Calculated properties

crystal	case	method	mean bond length from Sn to the ligand's carboxyl O [Å]	mean bond length from Sn to water [Å]	number of hydrogen bonds donated to the outer waters	number of hydrogen bonds accepted from the outer waters
monocation [Sn(C<sub>2</sub>HO<sub>4</sub>)(H<sub>2</sub>O)<sub>3</sub>]⁺ in water solution	roughly square pyramidal, singlet, ligand bound by 2 carboxyl O, protonated at carboxyl O; ligand, in any protonation state: oxalate	B3LYP-D4/C-PCM with 12 explicit outer waters	2.356	2.464	7	5